DFT results

Co8Mn4VTa3 (Pm-3m, no. 221) / PBEsol / density of states within about 0.4 eV of the Fermi level: 0.793 states/eV per atom / spin polarisation near the Fermi level: 20.68 % / largest spin moment on one atom: 3.223 μB
In9AgNi5 (P31m, no. 157) / SOGGA / density of states within about 0.4 eV of the Fermi level: 0.313 states/eV per atom
V2ScB6 (P6/mmm, no. 191) / r2SCAN / density of states within about 0.4 eV of the Fermi level: 0.290 states/eV per atom / shear modulus (Hill average): 248.4 GPa / Young's modulus (Hill average): 562.5 GPa / elastic constant C11: 652.5 GPa / elastic constant C12: 79.49 GPa / elastic constant C13: 105.1 GPa
Y4Sb3Bi (Pmmm) / HSE06 / density of states within about 0.4 eV of the Fermi level: 0.089 states/eV per atom